When Zr8Si (I4/mmm) is calculated with DFT (r2SCAN), the energy of formation is -0.14 eV per atom.
We ran DFT (r2SCAN) on CaGaGe (P6₃/mmc, No. 194) and found that its energy of formation is -0.62 eV per atom.
We ran r2SCAN+rVV10 on ScGaO₃ (C2/m, No. 12) and found that its energy of formation is -3.02 eV per atom.
When Mg₈Cd₃SnS₁₂ (P1, No. 1) is calculated with r2SCANh, the energy of formation is -1.32 eV per atom.
When Cu₁₆Cd₈Sn₇ReTe₁₆S₁₆ (Fmm2, No. 42) is calculated with r2SCAN+rVV10, the energy of formation is -0.31 eV per atom.
When Hf₂CuSi₂ (C2/m, No. 12) is calculated with DFT (r2SCAN), the energy of formation is -0.72 eV per atom.
We ran r2SCAN+rVV10 on PmCd₂Sn (P4/mmm, No. 123) and found that its energy of formation is -0.52 eV per atom.
We ran DFT (r2SCAN) on TiFe₁₄Al (Cmmm, No. 65) and found that its energy of formation is -0.08 eV per atom.
When ZnCo₃Fe₈O₁₆ (P4̄m2, No. 115) is calculated with r2SCAN+U, the energy of formation is -1.62 eV per atom.
We ran DFT (r2SCAN) on InTa2Se2S2 (Imm2) and found that its energy of formation is -0.98 eV per atom.
When HfZr5C5 (Cm) is calculated with DFT (r2SCAN), the energy of formation is -0.98 eV per atom.
When CaSbF₅ (Cmcm, No. 63) is calculated with r2SCAN+rVV10, the energy of formation is -3.27 eV per atom.
When Sr₂Ca₂As₂O (I4/mmm, No. 139) is calculated with r2SCAN+rVV10, the energy of formation is -2.01 eV per atom.
When antiperovskite La₃InO is calculated with DFT (r2SCAN), the energy of formation is -1.59 eV per atom.
We ran r2SCAN0 on Ba24Si7O36(AsO4) (I-4m2) and found that its energy of formation is -3.08 eV per atom.
We ran HSE06+D3 on Mg₃BeSe₄ (I4̄2m, No. 121) and found that its energy of formation is -1.25 eV per atom.
We ran r2SCAN+D4 on Nb₃Se₂ (I4/mmm, No. 139) and found that its energy of formation is -0.73 eV per atom.
We ran DFT (r2SCAN) on Ti3Si4 (Cmcm) and found that its energy of formation is -0.58 eV per atom.
We ran DFT (r2SCAN) on Ca₂Pd₂Ga (C2/c, No. 15) and found that its energy of formation is -0.80 eV per atom.
When Sc₂SiSe (I4₁/amd, No. 141) is calculated with hybrid DFT (HSE06), the energy of formation is -1.30 eV per atom.
When Gd₁₂Ta₃PO₂₈ (C2/m, No. 12) is calculated with DFT (r2SCAN), the energy of formation is -3.53 eV per atom.
When Pb₂Pa₂O₇ (Cmmm, No. 65) is calculated with DFT (r2SCAN), the energy of formation is -2.92 eV per atom.
We ran DFT (r2SCAN) on CaCu9Ga4 (I4/mcm) and found that its energy of formation is -0.20 eV per atom.
We ran r2SCAN+U on CrP3O9 (P-6c2) and found that its energy of formation is -2.41 eV per atom.
We ran DFT (r2SCAN) on CoP₃ skutterudite and found that its energy of formation is -0.50 eV per atom. When it is measured, the formation enthalpy is -65 kcal/mol (298 K).
When antiperovskite Sc₃AlC is calculated with r2SCAN+rVV10, the energy of formation is -0.70 eV per atom.
We ran r2SCAN+rVV10 on Na₄BaBi₂ (R3̄m, No. 166) and found that its energy of formation is -0.69 eV per atom.
When CuPt₂Se₄ (Fd3̄m, No. 227) is calculated with r2SCAN+rVV10, the energy of formation is -0.34 eV per atom.
When Nb₃WSe₈ (P6₃/mmc, No. 194) is calculated with r2SCAN+rVV10, the energy of formation is -0.89 eV per atom.
When Y₅AuTe₄ (P1̄, No. 2) is calculated with DFT (r2SCAN), the energy of formation is -1.47 eV per atom.
We ran r2SCAN+rVV10 on AuHf₆Mo₁₁O₄₈ (P1, No. 1) and found that its energy of formation is -2.37 eV per atom.
We ran DFT (r2SCAN) on TiCu₂ (Cmcm, No. 63) and found that its energy of formation is -0.13 eV per atom.